Calculated properties

| formula | space group | system | theory | remark | Δρ⊥/ρ0 (orbital, averaged over three axes, Bλ = 100 T·nm) [%] | Δρ⊥/ρ0 (orbital, averaged over three axes, Bλ = 1000 T·nm) [%] | longitudinal orbital MR (three-axis average, field × mean free path = 100 T nm) [%] | longitudinal orbital MR (three-axis average, field × mean free path = 1000 T nm) [%] |
|---|---|---|---|---|---|---|---|---|
| V3GeC | No. 63 | at the r2SCAN equilibrium geometry, lattice constants ordered a < c < b | HSE06 + Boltzmann transport with a constant mean free path | not checked against measurements | 2.4 | 50 | 0.83 | 17 |